In2Pd3Hf (space group P4/mmm, no. 123) by DFT-r2SCAN -> V/N 17.9 Å³/atom